Calculated properties

InGa2AlSe6 (Cm) was studied in GGA-PBE, where its Se-site bond distance averaged over the first neighbor shell equals 2.633 Å.